DFT results

Q: What does HSE06 (partly with r²SCAN force constants) + T-matrix and Boltzmann transport give for Ni in an interstitial position in zincblende carborundum (charge +1, 1 unpaired electron, no free-carrier scattering, 1e20 defects/cm³) (remark: the same calculation in r2SCAN missed its lab check on dopants that give free carriers; the defect's scattering is probably a little low; leaves out scattering by the defect's spin or reorientation; may not be converged in the phonon mesh)?
A: The lattice thermal conductivity at 200 K is 284 W/(m K), the lattice thermal conductivity at 400 K is 174 W/(m K) and the lattice thermal conductivity at 600 K is 127 W/(m K).